Calculations on Ru2Pt (I4/mmm) with DFT (PBE) yield a softest optical mode frequency at q = 0 (negative if unstable) of 113.1 cm^-1. With PBE+D3(BJ), we obtain for iron monosulfide (P4/nmm) ((001) biaxial strain, ε = -0.8%) a softest optical mode frequency at q = 0 (negative if unstable) of 255.4 cm^-1.